La-doped layered hexagonal GaN (16.7% of cation sites, layers held flat), εxx = εyy = +3% referred to the wurtzite phase's (0001) plane, one SQS realization, Ga40La8N48; GGA-PBEsol (remark: not checked against measurements); unit-cell parameter a 3.416 angstrom; unit-cell dimension along the c axis 5.071 angstrom